Fe₁₂ThO₂₀ (F23, #196)
functional: r2SCAN
density ρ: 4.25 g/cm^3
formation energy with respect to competing phases: 177 meV/atom
cohesive energy per atom: 5.34 eV atom⁻¹

CaSi₂Sb (P2₁, #4)
functional: r2SCAN
density ρ: 3.52 g/cm^3
formation energy with respect to competing phases: 296 meV/atom
cohesive energy per atom: 3.74 eV atom⁻¹
D(E_F): 0.03 per eV per atom

Na₂AgGaBi₂ (P3m1, #156)
functional: r2SCAN+rVV10
density ρ: 6.99 g/cm^3
formation energy with respect to competing phases: 54 meV/atom
cohesive energy per atom: 2.47 eV atom⁻¹
D(E_F): 0.27 per eV per atom

ErNi₂ScO₅ (P2₁/c, #14)
functional: r2SCAN+U
density ρ: 7.09 g/cm^3
formation energy with respect to competing phases: 35 meV/atom

YBiCo₂Se₅ (Pm, #6)
functional: r2SCAN+rVV10
density ρ: 6.19 g/cm^3
formation energy with respect to competing phases: 56 meV/atom
cohesive energy per atom: 4.18 eV atom⁻¹

GaHf2O4 (Cm)
functional: r2SCAN
density ρ: 8.15 g/cm^3
formation energy with respect to competing phases: 321 meV/atom
cohesive energy per atom: 6.78 eV atom⁻¹
D(E_F): 0.06 per eV per atom

Na₂Mg₃Pb₂ (R3̄m, #166)
functional: r2SCAN
density ρ: 4.73 g/cm^3
formation energy with respect to competing phases: 42 meV/atom
cohesive energy per atom: 2.03 eV atom⁻¹
D(E_F): 0.29 per eV per atom

MnCoGa₄ (P4/mmm, #123)
functional: r2SCAN
density ρ: 7.47 g/cm^3
formation energy with respect to competing phases: 47 meV/atom
cohesive energy per atom: 3.38 eV atom⁻¹
D(E_F): 0.40 per eV per atom

AgInS₂ (R3̄m, #166)
functional: r2SCAN
density ρ: 5.97 g/cm^3
formation energy with respect to competing phases: 44 meV/atom
cohesive energy per atom: 3.33 eV atom⁻¹
measured: AgInS2 (chalcopyrite, I-42d): density = 5 g/cm³ (low-temperature form)

Y₃Rh₂Ge (P2₁/m, #11)
functional: r2SCAN
density ρ: 6.90 g/cm^3
formation energy with respect to competing phases: 53 meV/atom
cohesive energy per atom: 5.40 eV atom⁻¹
D(E_F): 0.56 per eV per atom

Cu2As (Amm2), no spin
functional: r2SCAN+rVV10
density ρ: 7.74 g/cm^3
cohesive energy per atom: 3.68 eV atom⁻¹
D(E_F): 0.37 per eV per atom

L12 Fe₃Pt
functional: r2SCAN
density ρ: 11.46 g/cm^3
formation energy with respect to competing phases: 52 meV/atom
cohesive energy per atom: 5.07 eV atom⁻¹
D(E_F): 0.93 per eV per atom